First-principles data

When one H atom captured by the Si monovacancy in hexagonal VSi<sub>2</sub> in P6<sub>2</sub>22 (2 V and 1 Si around the H atom, energy to form the vacancy counted, H<sub>2</sub> gas as the H source, removed Si placed in a pure Si reservoir) is calculated with DFT (r2SCAN) (remark: not checked against measurements), the solution energy without ZPE correction is 2.14 eV and the solution energy E<sub>sol</sub> including zero-point energy is 2.17 eV. We ran PBE0-D3(BJ) on r2SCAN+rVV10 geometries on one He atom in a-HfO<sub>2</sub> (lowest-energy site in one cell, centered 2.14 Å from the nearest atom of the pristine glass, shortest contact He–O 2.25 Å) (remark: not checked against measurements; a learned potential made the glass) and found that its incorporation energy E<sub>inc</sub> (free-gas reference, negative means bound) is 0.39 eV.